Computed values

- slab model of the orthorhombic Pca21 HfO2 (111) surface (free-standing, 5 cation layers), polarization along c, 1 Cl⁻ adsorbed on the positive surface and 1 H⁺ on the negative surface per 45 Å² cell: PBEsol on r2SCAN+rVV10 geometries (remark: not checked against measurements; sensitive to the arrangement of H) vacuum level of the positively polarized surface relative to the negatively polarized surface 1.34 eV
- slab model of the orthorhombic Pca21 Hf0.5Zr0.5O2 (011) surface (free-standing, 5 cation layers), polar axis along c, alternating Hf and Zr planes, clean surfaces: PBEsol on r2SCAN+rVV10 geometries (remark: not checked against measurements; it may have no barrier to the lower form; only metastable) vacuum level of the positively polarized surface relative to the negatively polarized surface -1.30 eV
- a free-standing (011) film of 8 cation layers cut from polar orthorhombic (Pca21) ZrO2, polar axis c, with 2 × (OH⁻ added on the positive face and H⁺ added on the negative face) per 38 Å² cell: HSE06 on r2SCAN+rVV10 geometries (remark: not checked against measurements; sensitive to the arrangement of H) vacuum level of the positively polarized surface relative to the negatively polarized surface 0.62 eV
- (0001)-cut slab of B4 (wurtzite, P63mc) AlN with 6 cationic layers and vacuum on both sides, 2×2 surface unit cell, area 33 Å², 4 Cl⁻ added to the positively charged face and an equal number of H⁺ to the negatively charged face: LDA on r2SCAN+rVV10 geometries (remark: not checked against measurements; unsure, as the film's gap is nearly or fully closed in r2SCAN+rVV10; sensitive to the arrangement of H) vacuum level of the positively polarized surface relative to the negatively polarized surface 4.74 eV